Ag3Mn(IO3)6 in P-1 / r2SCAN shifted to the HSE06 gap / RI at 589 nm (vibration direction 7° from b): 2.11 / index of refraction at 589 nm along a principal axis tilted 35° from a: 2.22 / index of refraction at 589 nm for light polarized 29° from the c-axis: 2.33